Simulation summary

formula & symmetry & system & method & remark & result \\
\hline
Zn$_{2}$GeTe$_{4}$ (100) & I$\bar{4}$ & - & HSE06, as a correction to r²SCAN+rVV10 & - & ionisation energy by HSE06 4.93 eV; electron affinity by HSE06 at the most stable face 4.06 eV \\
praseodymium manganese oxide PrMnO$_{4}$ & P2$_{1}$/c & (110) surface plane, against: Si & HSE06, as a correction to r²SCAN+rVV10 & about 0.4 eV more on a face of like energy; 4f levels left out & ionisation energy by HSE06 7.34 eV; electron affinity by HSE06 4.38 eV \\
TlBiTe2 & R-3m & (10-14) surface & HSE06, as a correction to r²SCAN+rVV10 & - & ionisation energy by HSE06 4.48 eV; electron affinity by HSE06 3.95 eV \\
Ca$_{4}$TiSn$_{3}$Si$_{4}$O$_{20}$ (211) & P$\bar{1}$ & - & HSE06, as a correction to r²SCAN+rVV10 & - & ionisation energy by HSE06 8.22 eV; electron affinity by HSE06 at the most stable face 3.04 eV \\
Sn$_{5}$(BF$_{4}$)F$_{9}$ (100) & P2$_{1}$/c & - & HSE06, as a correction to r²SCAN+rVV10 & - & ionisation energy by HSE06 7.60 eV; electron affinity by HSE06 at the most stable face 2.68 eV \\
Al$_{5}$As$_{3}$S$_{3}$ (010) & Pmm2 & - & HSE06, as a correction to r²SCAN+rVV10 & from the mean of two faces 1.1 eV apart; a learned potential puts a cut that couldn't be used 0.11 J/m² lower & ionisation energy by HSE06 6.13 eV; electron affinity by HSE06 at the most stable face 3.98 eV \\
Li2BeSiO4 & Pc & (010) surface & HSE06, as a correction to r²SCAN+rVV10 & - & ionisation energy by HSE06 7.90 eV; electron affinity by HSE06 -0.20 eV \\
As2Te2S & R-3m & (0001) surface, against: water & HSE06, as a correction to r²SCAN & - & ionisation energy by HSE06 5.09 eV; electron affinity by HSE06 4.04 eV \\
Cu$_{2}$CdGeTe$_{3}$S (130) & Cm & against: water & HSE06, as a correction to r²SCAN+rVV10 & - & ionisation energy by HSE06 5.06 eV; electron affinity by HSE06 4.15 eV \\
neodymium cobalt hydride NdCoH$_{6}$ & R$\bar{3}$m & (01$\bar{1}$2) surface plane & HSE06, as a correction to r²SCAN+rVV10 & 4f levels left out & ionisation energy by HSE06 6.55 eV; electron affinity by HSE06 3.84 eV \\
cadmium zinc telluride CdZn$_{2}$Te$_{3}$ & Cc & (010) surface plane & HSE06, as a correction to r²SCAN+rVV10 & - & ionisation energy by HSE06 5.61 eV; electron affinity by HSE06 at the most stable face 3.47 eV \\
ScV3O9 & C2/c & (10-1) surface & HSE06, as a correction to r²SCAN+rVV10 & a learned potential puts a cut that couldn't be used 0.11 J/m² lower & ionisation energy by HSE06 10.29 eV; electron affinity by HSE06 at the most stable face 6.18 eV \\